At the r²SCAN+rVV10 level, the reaction Cl* + H* → HCl(g) (recombinative desorption) at neighbouring atoms of two dimers in one row (Si-Cl and Si-H) on otherwise clean Si(001) 2×1 surface with one C atom in the nearest equivalent outermost-layer site not bonded to the site (surface cell area 2.36 nm²) (remark: a state with two lone dangling bonds may have a lower, spin-polarized form) shows a zero-point correction to the reaction energy (to the separated products) of -0.08 eV.